Calculated properties

MgPb2Se3 (P-3m1), S substituting for Se (site 3 of 4), 1 in 18 / HSE06 / calculated widest gap near the Fermi level: 0.666 eV / calculated gap between filled and empty levels: 0.666 eV
La3YO6 (R-3) / r2SCAN+D3(BJ) / calculated widest gap near the Fermi level: 4.328 eV / calculated gap between filled and empty levels: 4.328 eV
MgNbOsGa (F4̄3m, No. 216), Ca on the Mg site, 1 in 8 / r2SCAN+rVV10 / calculated widest gap near the Fermi level: 0.580 eV / calculated gap between filled and empty levels: 0.580 eV
Ga₆AlP₃As₄ (Cm, No. 8) / LDA / calculated widest gap near the Fermi level: 0.852 eV / calculated gap between filled and empty levels: 0.852 eV
Hg5Zn2Se7 (P1), S substituting for Se (site 2 of 4), 1 in 14 / HSE06 / calculated widest gap near the Fermi level: 0.571 eV / calculated gap between filled and empty levels: 0.571 eV
Cs₃Ag₃P₂ (R3̄m, No. 166), Cd on the Ag site, 1 in 12 / HSE06 / calculated widest gap near the Fermi level: 1.931 eV / calculated gap between filled and empty levels: 0.000 eV
Cd₅ZnS₃Se₃ (Pm, No. 6), neutral Cd interstitial, 24-atom cell / HSE06 / calculated widest gap near the Fermi level: 0.665 eV / calculated gap between filled and empty levels: 0.188 eV
chalcopyrite AgAlSe2 (I-42d), Re substituting for Al, 1 in 8 / TASK / calculated widest gap near the Fermi level: 1.026 eV / calculated gap between filled and empty levels: 0.944 eV; vs lab value: undoped AgAlSe2 (chalcopyrite, I-42d): band gap = 2.55 eV
In₆GaP₅As₂ (Cm, No. 8) / B1WC / calculated widest gap near the Fermi level: 0.782 eV / calculated gap between filled and empty levels: 0.782 eV
Pb₃Sn₂S₂Se₃ (R3m, No. 160) / HSE06 / calculated widest gap near the Fermi level: 0.366 eV / calculated gap between filled and empty levels: 0.366 eV
InAl₃P₃Sb (R3m, No. 160), Mg on the Al site (next to 4 P), 1 in 12 / DD-RSH-CAM (remark: doubtful) / calculated widest gap near the Fermi level: 0.887 eV / net spin moment of the cell: 0.000 μB / largest spin moment on one atom: 0.000 μB
cubic Cu₃N, F on the N site, 1 in 8 / HSEsol / calculated widest gap near the Fermi level: 0.965 eV / calculated gap between filled and empty levels: 0.965 eV; vs lab value: undoped Cu3N (Pm-3m): band gap = 1.75 eV
LaH₂I (P3̄m1, No. 164), Y on the La site, 12.5% Y / DD-r2SCANH / calculated widest gap near the Fermi level: 3.567 eV / calculated gap between filled and empty levels: 3.567 eV
Al₅PAs₂Sb₂ (R3m, No. 160), neutral antisite Sb on the As sublattice (site 1 of 2), 70-atom cell / PBEsol / calculated widest gap near the Fermi level: 0.562 eV / calculated gap between filled and empty levels: 0.562 eV
Cs₂CuMnCl₆ (I4/mmm, No. 139), neutral H interstitial defect, 30-atom cell / r2SCAN / calculated widest gap near the Fermi level: 1.975 eV / calculated gap between filled and empty levels: 0.000 eV
Ba₃SiO₅ (I4/mcm, No. 140), W on the Si site, 1 in 4 / HISS / calculated widest gap near the Fermi level: 2.944 eV / calculated gap between filled and empty levels: 2.944 eV